* orthorhombic HgLiNaO2 (space group Cccm): AFQMC on cohesion (against r2SCAN) AFQMC correction to the cohesive energy -0.01 eV/atom
* ScAlO3 (space group R3c): AFQMC on cohesion (against r2SCAN) AFQMC correction to the cohesive energy -0.05 eV/atom
* orthorhombic ScBO3 (space group Cmcm): AFQMC on cohesion (against r2SCAN) AFQMC correction to the cohesive energy -0.08 eV/atom
* tetragonal Cu2SrS2 (space group I41/amd): AFQMC on cohesion (against r2SCAN) AFQMC correction to the cohesive energy -0.07 eV/atom
* rhombohedral MgCaTe2 (space group R-3m): AFQMC on cohesion (against r2SCAN+rVV10) AFQMC correction to the cohesive energy -0.21 eV/atom
* monoclinic Ca2SbN3 (space group C2/m): AFQMC on cohesion (against r2SCAN) AFQMC correction to the cohesive energy -0.07 eV/atom
* K4HgP2 (space group R-3m): AFQMC on cohesion (against r2SCAN+rVV10) AFQMC correction to the cohesive energy -0.11 eV/atom
* orthorhombic Mg2BaO3 (space group Immm): AFQMC on cohesion (against r2SCAN) AFQMC correction to the cohesive energy -0.07 eV/atom
* monoclinic GeBO3 (space group Cm): AFQMC on cohesion (against r2SCAN) AFQMC correction to the cohesive energy -0.03 eV/atom
* rock-salt ZnO (space group Fm-3m): AFQMC on cohesion (against r2SCAN) AFQMC correction to the cohesive energy 0.05 eV/atom
* triclinic Ag3HSe2O8 (space group P1): AFQMC on cohesion (against r2SCAN) AFQMC correction to the cohesive energy 0.00 eV/atom
* Au3AlO4 (space group Cmmm): AFQMC on cohesion (against r2SCAN) AFQMC correction to the cohesive energy -0.06 eV/atom
* tetragonal SrSiAs2 (space group I-42d): AFQMC on cohesion (against r2SCAN) AFQMC correction to the cohesive energy -0.03 eV/atom
* hexagonal NbScN2 (space group P63/mmc): AFQMC on cohesion (against r2SCAN) AFQMC correction to the cohesive energy 0.21 eV/atom
* orthorhombic Li5BO4 (space group Pmmn): AFQMC on cohesion (against r2SCAN) AFQMC correction to the cohesive energy 0.03 eV/atom
* orthorhombic AlYO3 (space group Imma): AFQMC on cohesion (against r2SCAN) AFQMC correction to the cohesive energy 0.04 eV/atom